mBJ predicts that Ba4Hf3SnO12 (P4/mmm) has a calculated band gap of 4.16 eV.

PBEsol predicts that La2AsTe (R-3m) (+1% biaxial strain in the (11-20) plane) (remark: without LO-TO splitting) has a highest zone-center phonon of 173 cm-1.